According to r2SCAN ΔSCF on r2SCAN+rVV10 geometries, an S atom (in ClOS; bonded to O and Cl, and to O of the surface) of reacted SOCl2 (split into ClOS (on O and Zr) and Cl (on Zr)) on pristine monoclinic ZrO$_{2}$($\bar{1}$11) (adsorbed at a surface density of 0.75 × 10¹⁴ per cm²) (remark: its lab check passed, but had no case like this; other products may be lower; less sure, as electrons probably drifted into a level that the hole pulls down) has an E$_{B}$(S 2p3/2) (adsorbate-free surface E$_{vac}$ = 0, calibrated to one experimental line) of 172.44 eV.